First-principles data

Calculations on Im-3m W(110) on I4/mmm TiH2(101), fit 2 with r²SCAN+rVV10 yield a work of separation of 3.74 J/m², a shortest distance across of 1.88 Å and a contact potential of 0.821 eV.